Calculated properties

1. gas-phase reaction Bi(OEt)3 + H2O → Bi(OH)(OEt)2 + EtOH: PBE0-D3(BJ) (remark: not checked against measurements; the barrier from the reactants' complex may be much higher) H_TS − ΣH(separated reactants) at 298 K, one step 7.5 kJ/mol, Eyring activation entropy of one step at 298 K and 1 bar, with separated reactants as reference -167 J/(mol K)
2. V_O + NH complex near the a-Al₂O₃/a-InGaZn₄O₇ interface, 0.2 Å into the amorphous Al2O3 from interface 1: HISS (remark: one site in one model; a nearby site is lower; a lower state of another sort isn't counted; the passivant doesn't stay bonded at the defect; not checked against measurements) E_B vs. free NH radical, positive if bound, constant charge +1 3.97 eV
3. Si in Fd-3m, recoiling Si atom, bonded to 4 Si, 144-atom cell at 0 K, kicked about 3° off [311], 32° from pointing at a bonded neighbour, on a line that passes 1.2 Å from the Si atom 2.0 Å ahead, one trajectory after a recoil of 11.9 eV: r2SCAN molecular dynamics (remark: an atom ends near the limit at which its site counts as vacant; from the last frame, without relaxing) final N_vac(Si) 0.00
4. amorphous InGaZnO₄ cooled from the melt at 3 K/ps, Ga atom (bonded to 5 O; 2.93 Å from the defect) at an O vacancy holding one H (charge -1; as H on metal; the missing O was bonded to 2 Ga and 1 Zn; nearest metals Ga at 1.6 Å, Zn at 1.7 Å, Ga at 2.1 Å, Ga at 3.1 Å and Zn at 3.5 Å): HSE06 on r2SCAN geometries (remark: such values missed their lab check; a learned potential made the glass; it may ionize in a larger cell; metals trap two of the electrons, and in HSE06 such forms are almost never as stable as charge +1) NQCC C_Q for Ga-71 -19.5 MHz
5. OH-terminated amorphous SiO₂ (4.1 OH nm⁻²), tetrakis(dimethylamido)hafnium adsorbed on a full inhibitor layer of butylphosphonic acid (bound by BuPO3H2 + OH* → PC4H10O3* + H2O; 3.4 per nm²), less one molecule per cell,, 1.45 nm² cell: HSE06-D3(BJ)//r2SCAN+rVV10 (remark: not checked against measurements; one patch of a glass that a learned potential made; the slab has a lower form) non-dissociative adsorption energy (negative if bound) -1.38 eV
6. gas-phase reaction LaEt3 + NH3 → LaEt2(NH2) + C2H6: ωB97M-V//PBE0-D3(BJ) (remark: not checked against measurements) ΔH_298K for the reaction -111.8 kJ/mol, reaction Gibbs free energy at 298 K and 1 bar -117 kJ/mol, reaction Gibbs free energy at 500 K and 1 bar -121 kJ/mol, reaction Gibbs free energy at 700 K and 1 bar -125 kJ/mol
7. an In dangling bond (backed by two As and one O) with added F near the interface of HfO2 on In-terminated InAs(001), 0.2 Å into the InAs from interface 1, the upper cation-terminated (001) face of InAs against HfO2: HSE06 (remark: one site in one model; the passivant also bonds to other atoms) M_tot (spin) for charge state 0 0.00 μB, closest-neighbor bond length of the F atom, to In, charge state 0 2.178 Å, intrinsic atomic orbital charge, F atom, q = 0 -0.56 e
8. fcc Rh, diffusion of rhodium-site ruthenium via rhodium vacancies, path: the lowest for long-range travel: RPBE activation barrier for hopping 2.05 eV